Calculated properties

Calculations on the reaction O-H* + SnI4 → O-SnI3* + HI (first ligand exchange) on hydroxylated (0001) surface of wurtzite-type ZnO, bearing 5.6 bridging OH groups per square nanometre (in-plane supercell area 1.08 nm²) with transition-state theory on ωB97M-V//r2SCAN+rVV10 (remark: r2SCAN+rVV10 missed its lab check on barriers; the polar slab has an unscreened field) yield a log10 of the rate constant in s⁻¹ from an intermediate at 100 °C of -19.4, a log10 of the rate constant in s⁻¹ from an intermediate at 200 °C of -12.7, a log10 of the rate constant in s⁻¹ from an intermediate at 300 °C of -8.3 and a log10 of the rate constant in s⁻¹ from an intermediate at 400 °C of -5.2.
With transition-state theory on ωB97M-V//r2SCAN+rVV10 with a CCSD(T) cluster correction, we obtain for the reaction Cl* + H* → HCl(g) (recombinative desorption) at the two atoms of one dimer (Ge-Cl and Ge-H) on otherwise Cl-covered Si(001)-2×1 (2.36 nm² cell) (remark: r2SCAN+rVV10 missed its lab check on barriers; the products lie above the transition state) a log10 k (k in s⁻¹) at 400 °C of -0.7, a log10 k (k in s⁻¹) at 600 °C of 2.5, a log10 k (k in s⁻¹) at 800 °C of 4.5 and a log10 k (k in s⁻¹) at 1000 °C of 5.8.
With transition-state theory on ωB97M-V//r2SCAN+rVV10 with a CCSD(T) cluster correction, we obtain for the reaction O-H* + O-BCl2* → (O)2BCl* + HCl (later ligand exchange; following O-H* + BCl3 → O-BCl2* + HCl; the grafted B is bonded to one O and one OH of the surface) on a-SiO$_{2}$ surface, OH coverage 4.1 nm⁻² (in-plane supercell area 1.45 nm²) (remark: r2SCAN+rVV10 missed its lab check on barriers; one patch of a glass that a learned potential made) a log10 k (k in s⁻¹) at 100 °C of 4.5, a log10 k (k in s⁻¹) at 200 °C of 6.3, a log10 k (k in s⁻¹) at 300 °C of 7.4 and a log10 k (k in s⁻¹) at 400 °C of 8.2.
Calculations on the etch step *MoO + *O → MoO2(g) (the Mo is an adatom, and takes O from the terrace) on Mo(110) with a terrace O density of 3.6 per nm² (1.12 nm² slab cell) with transition-state theory on RPBE//r2SCAN+rVV10 (remark: not checked against measurements; the products lie above the transition state) yield a log10 k for crossing the barrier at 25 °C (k in s⁻¹) of 7.6, a log10 k for crossing the barrier at 250 °C (k in s⁻¹) of 10.0 and a log10 k for crossing the barrier at 600 °C (k in s⁻¹) of 11.3.